2H-MoSe2, Hf atom occupying a Mo lattice site, 1 in 8
functional: r2SCAN
theoretical maximum gap around the Fermi energy: 0.552 eV
theoretical highest occupied to lowest unoccupied eigenvalue gap: 0.000 eV
observed: undoped MoSe2 (2H, P63/mmc): band gap = 1.1 eV (indirect, bulk)

BaSi4O9 (space group P-6c2), Se substituting for O (3-fold site), 1 in 18
functional: HSE06
theoretical maximum gap around the Fermi energy: 4.837 eV
theoretical highest occupied to lowest unoccupied eigenvalue gap: 4.837 eV